DFT results

At the r²SCAN on HSE06 geometries level, Ca on Hf's site next to a vacancy of O in monoclinic HfO2 [P21/c] (charge -1, spin 1/2, on the O site with 3 Hf at a mean 2.08 Å, about C1 symmetry, nucleus: Hf with 6 O at 2.04 to 2.23 Å, 3.44 Å from the atom with the most spin) (remark: hardly checked against measurements for such a metal; the orbital term is left out, and may be large; the isotropic part lacks core polarization) shows an isotropic component of the ¹⁷⁷Hf hyperfine tensor of 107 MHz and a ¹⁷⁷Hf anisotropic hyperfine parameter b (A∥ = a + 2b) of 10.4 MHz.

At the r²SCAN on HSE06 geometries level, a pair made of substitutional tantalum on the hafnium site and substitutional yttrium on the zirconium site in ordered Hf₀.₅Zr₀.₅O₂ [Pc] (polar orthorhombic phase, Hf and Zr in alternate (001) planes, charge -1, spin 1/2, about C1 symmetry, nucleus: Hf with 7 O at 2.05 to 2.28 Å, 3.79 Å from the atom with the most spin) (remark: hardly checked against measurements for such a metal; the isotropic part lacks core polarization) shows an isotropic component of the ¹⁷⁷Hf hyperfine tensor of 3.02 MHz and a ¹⁷⁷Hf anisotropic hyperfine parameter b (A∥ = a + 2b) of 0.42 MHz.